Computed values

According to r²SCAN shifted to the HSE06 gap, HgSnTeO6 (space group No. 163) has a n_∞ of 2.03, an ion-clamped dielectric constant of 4.12, a refractive index at 589 nm of 2.10, a zero-frequency electronic birefringence Δn(0) of 0.029, a Δn(589 nm) of 0.014 and a photon energy at which the direct absorption coefficient reaches 1 μm⁻¹ of 2.90 eV.